Simulation summary

[r²SCAN+rVV10] Ta3AlC2 (space group P63/mmc), (0001) surface: surface energy per unit area = 2.9 J/m2
[r²SCAN] hexagonal NaAg3Ga2 (10-10) (space group P6/mmm): surface energy per unit area = 0.8 J/m2
[r²SCAN+rVV10] CuAsTe (space group Pnma), (312) surface: surface energy per unit area = 0.5 J/m2
[r²SCAN] monoclinic Pd5Te6 (10-1) (space group C2/m): surface energy per unit area = 0.4 J/m2
[r²SCAN] MoAl5 (space group R-3c), (11-23) surface: surface energy per unit area = 1.6 J/m2
[r²SCAN] tetragonal NiAl2 (102) (space group I4/mmm), no spin: surface energy per unit area = 1.8 J/m2
[r²SCAN] monoclinic ScHf5N5 (010) (space group C2/m): surface energy per unit area = 1.7 J/m2
[r²SCAN] orthorhombic Tb3Ag3Ga8 (123) (space group Immm): surface energy per unit area = 1.1 J/m2